DFT results

crystal & system & theory & remark & transition level above valence band of bixbyite In2O3 (+2/+1) [eV] & transition level above valence band of bixbyite In2O3 (+1/0) [eV] \\
\hline
an O vacancy with 2 N in place of 2 O beside it near the interface of amorphous Al2O3 on bixbyite In2O3(001) & 0.1 Å into the amorphous Al2O3 from interface 1 & HSE06 & one site in one model; a metastable level; includes a wider rearrangement of the stack; this method missed its lab check & 1.88 & 1.56 \\